LaSH in P-6m2, at 6 GPa / GW (G0W0 from HSE06) / calculated lowest direct bandgap 3.833 eV
ScPdNS in P4/mmm / HSE06 / calculated energy gap 0.00 eV
C14H12N2S4 in P-1, at 8 GPa / rVV10 (remark: without LO-TO splitting) / highest optical phonon frequency at Γ 3188 cm-1
BaIrRhO6 in P-31m, #162 / SevenNet-l3i5 (machine-learned potential) (remark: without LO-TO splitting) / highest optical phonon frequency at Γ 588 cm-1
BaSrHf2O6 in P4/mmm, #123 / PBEsol+U / electron effective mass m* 0.45 m_0
CaCoNiGe2 in P4_2/mmc, #131 / MACE-MPA-0 (machine-learned potential) / lowest Γ-point phonon frequency excluding acoustic modes (imaginary reported as negative) 68.25 cm-1
C20H14N2O8 in P-1, #2, under 2 GPa / r2SCAN+D3(BJ) / ΔV/V -8.605 %
Bi4SeSTe4 in Pm / r2SCAN+D3(BJ) / volume per atom 32.8 A^3/atom